Calculated properties

[v2-sregTM] tetragonal intermetallic TiFe2Al (No. 123), substitutional cadmium impurity at the aluminum site, 25% Cd: density of states within about 0.4 eV of the Fermi level = 0.699 states/eV per atom, net spin moment of the cell = 4.411 μB, largest spin moment on one atom = 0.742 μB
[MS0] tetragonal intermetallic TiAu2 (No. 139): density of states within about 0.4 eV of the Fermi level = 0.461 states/eV per atom, spin polarisation near the Fermi level = 44.60 %, largest spin moment on one atom = 0.371 μB
[r2SCAN] AlB2-type manganese diboride, substitutional cobalt impurity at the manganese site, 1 in 8: density of states within about 0.4 eV of the Fermi level = 0.239 states/eV per atom, spin polarisation near the Fermi level = 28.23 %, net spin moment of the cell = 1.78 μB, largest spin moment on one atom = 3.121 μB
[vdW-DF-cx] tetragonal titanium trialuminide (TiAl3) (No. 139), substitutional magnesium impurity at the titanium site (site 1 of 2), 12.5% Mg: density of states within about 0.4 eV of the Fermi level = 0.391 states/eV per atom
[r2SCAN] tetragonal Zr2AgSe4 (zirconium silver selenide) (No. 141), substitutional lithium impurity at the silver site, 1 in 4: density of states within about 0.4 eV of the Fermi level = 0.438 states/eV per atom
[r2SCAN+SOC] orthorhombic intermetallic SrCu2Al3 (No. 63), substitutional tin impurity at the aluminum site (7-fold site), 1 in 12: density of states within about 0.4 eV of the Fermi level = 0.208 states/eV per atom
[r2SCAN] rhombohedral intermetallic Sr3Ag2 (No. 148), neutral silver vacancy, 30-atom cell: density of states within about 0.4 eV of the Fermi level = 0.743 states/eV per atom
[r2SCAN] hexagonal intermetallic SrAu4Zn6 (No. 187): density of states within about 0.4 eV of the Fermi level = 0.354 states/eV per atom
[r2SCAN] Zr4TiIn5 (P4/mmm), neutral Zr vacancy (site 2 of 2), 40-atom cell: density of states within about 0.4 eV of the Fermi level = 0.620 states/eV per atom
[HISS] monoclinic intermetallic Nb3W3Mo (No. 8), neutral antisite molybdenum on the niobium sublattice (site 2 of 3), 28-atom cell: density of states within about 0.4 eV of the Fermi level = 0.478 states/eV per atom
[optB88-vdW] tetragonal Cu2Ga2NiPdZr2 (No. 115), substitutional zinc impurity at the gallium site, 1 in 8: density of states within about 0.4 eV of the Fermi level = 0.460 states/eV per atom
[PBEsol] orthorhombic ordered Hf0.5Ti0.5VO4 (No. 44), neutral oxygen vacancy (site 2 of 4), 36-atom cell: density of states within about 0.4 eV of the Fermi level = 0.357 states/eV per atom, spin polarisation near the Fermi level = 93.21 %, net spin moment of the cell = 8 μB, largest spin moment on one atom = 1.117 μB